{"formula": "unpassivated (10-10) face of wurtzite ZnO", "case": "ordered monolayer of the phosphonic acid C6H2F5O3P (R-PO(OH)2 → RPO3H* + H*, R = pentafluorophenyl, H* on a surface anion), areal density 2.98 nm⁻², 1-molecule supercell", "xc": "r2SCAN+rVV10 on rev-vdW-DF2 geometries", "remark": "this kind of calculation missed its lab check; such changes were mostly too negative", "vacuum level shift ΔE_vac on coating, excluding band bending [eV]": 0.99}